Computed values

Formula & Case & Functional & Remark & Nearest surface Ru distance from adsorbate H [Å] & H–H bond distance in the adsorbate [Å] \\
\hline
H$_2$ on (0001)-oriented ruthenium with a preadsorbed MeCp density of 2.5 × 10¹⁴ cm⁻² & surface cell area 1.59 nm² & rev-vdW-DF2 & an adsorbed state may be short-lived & 1.70 & 0.98 \\